formula, space group, system, theory, result
orthorhombic Ni3GeSbAs, Cmcm, -, r2SCAN meta-GGA, mass density 8.25 g/cc; energy relative to competing phases 20 meV atom⁻¹; cohesive energy of the solid 4.11 eV atom⁻¹; DOS at EF 0.44 per eV per atom
AlTiAsO6, P321, -, r2SCAN meta-GGA, mass density 4.81 g/cc; energy relative to competing phases 46 meV atom⁻¹; cohesive energy of the solid 5.65 eV atom⁻¹
cubic KBiS2, Fd-3m, -, r²SCAN+rVV10, mass density 4.89 g/cc; energy relative to competing phases 19 meV atom⁻¹; cohesive energy of the solid 3.34 eV atom⁻¹
orthorhombic CaPoO3, Pna2_1, -, r2SCAN meta-GGA, mass density 6.50 g/cc; energy relative to competing phases 9 meV atom⁻¹; cohesive energy of the solid 4.57 eV atom⁻¹
rhombohedral Na5Sc2Sb3Se10, R-3m, non-spin-polarized, r²SCAN+rVV10, mass density 4.67 g/cc; cohesive energy of the solid 3.64 eV atom⁻¹
hexagonal Mg4PoSe3, P-6m2, -, r²SCAN+rVV10, mass density 5.05 g/cc; energy relative to competing phases 70 meV atom⁻¹; cohesive energy of the solid 3.44 eV atom⁻¹
tetragonal K2Li4O3, I4/mmm, -, optB86b-vdW, mass density 2.48 g/cc; energy relative to competing phases 24 meV atom⁻¹
orthorhombic SrCa5Cd2O8, Cmmm, -, r2SCAN meta-GGA, mass density 4.76 g/cc; energy relative to competing phases 15 meV atom⁻¹; cohesive energy of the solid 5.01 eV atom⁻¹
TaCrB2, Cmcm, -, r2SCAN meta-GGA, mass density 10.74 g/cc; energy relative to competing phases 5 meV atom⁻¹; cohesive energy of the solid 6.61 eV atom⁻¹; DOS at EF 0.40 per eV per atom
trigonal Ir5Al4Si2, P-3m1, -, r2SCAN meta-GGA, mass density 12.18 g/cc; energy relative to competing phases 69 meV atom⁻¹; cohesive energy of the solid 6.24 eV atom⁻¹; DOS at EF 0.10 per eV per atom
Li8Ba3Ca3Si4N12, C2/m, -, r²SCAN+rVV10, mass density 3.97 g/cc; energy relative to competing phases 17 meV atom⁻¹; cohesive energy of the solid 4.55 eV atom⁻¹
hexagonal NaCa6GdF16, P-6m2, -, PBE0, mass density 3.95 g/cc; energy relative to competing phases 196 meV atom⁻¹